[r2SCAN+U+rVV10] rubidium iron chloride (Rb3Fe2Cl9) (space group P-3m1): atomic volume = 25.4 Å³/atom
[r2SCAN meta-GGA] NaLaMgPoO6 (space group P21/m): atomic volume = 12.9 Å³/atom
[r2SCAN+rVV10] strontium indium protactinium chloride (SrIn2PaCl8) (space group Pmmm): atomic volume = 28.9 Å³/atom
[r2SCAN meta-GGA] Ho3Ag3Ga8 (space group Immm): atomic volume = 18.5 Å³/atom